1. Zn on S's site in free-standing monolayer 2H-MoS2: HSE (remark: not checked against measurements) formation energy in the neutral charge state with hcp Zn and α-S as references 3.30 eV